{"formula": "Bi2SbGaTe6", "case": "P substitutional on Te (P_Te) (site 5 of 6) in a sheet, 1 in every 12 substituted", "xc": "optPBE-vdW", "remark": "doubtful", "work function Φ [eV]": 5.36}
{"formula": "Ag2CdSiS3Te", "sg": "Cm", "case": "(010) surface, 15.7 Å film", "xc": "DFT-HSE06", "average nearest-neighbour interatomic distance [Å]": 2.332, "slab thickness between the outermost nuclei [Å]": 15.62, "closest atom–atom distance [Å]": 2.063}
{"formula": "tetragonal Ge", "sg": "P4_2/mnm, tetragonal", "case": "(1 0 1) facet, H-terminated 9.7 Å slab", "xc": "rev-vdW-DF2", "computed minimum direct energy gap [eV]": 1.526}
{"formula": "triclinic Ag4B4TeSSe6", "sg": "P1, triclinic", "xc": "DFT-r2SCAN", "crystallographic density Dx [g/cm3]": 5.993, "average nearest-neighbour interatomic distance [Å]": 2.196, "lattice parameter a [Å]": 5.698, "b-axis length [Å]": 5.968, "c-axis lattice parameter [Å]": 10.54, "mean interatomic distance between sulfur and its 2 nearest neighbouring atoms [Å]": 1.928}
{"formula": "trigonal Ga2Zn2YSr", "sg": "P-3m1, trigonal", "xc": "MACE-MPA-0 (machine-learned potential)", "remark": "without LO-TO splitting", "highest phonon wavenumber at q = 0 (without LO–TO splitting) [1/cm]": 181}
{"formula": "orthorhombic ZnRuLaSrBa2O8", "sg": "Amm2, orthorhombic", "xc": "DFT-r2SCAN", "remark": "doubtful", "effective mass of electrons [m₀]": 1.96}
{"formula": "tetragonal In5MgSe8", "sg": "I-4m2, tetragonal", "case": "neutral C interstitial (C_i), supercell size: 28 atoms, reference: pure elements", "xc": "DFT-HSE06", "remark": "doubtful: it includes the strain energy of another functional's geometry", "ΔEf [eV]": 3.87}
{"formula": "orthorhombic Fe5Si", "sg": "Cmmm, orthorhombic", "case": "(0 1 0) facet, thickness t = 17.7 Å", "xc": "HSEsol", "remark": "doubtful: it includes the strain energy of another functional's geometry", "surface energy σ [J/m2]": 2.86}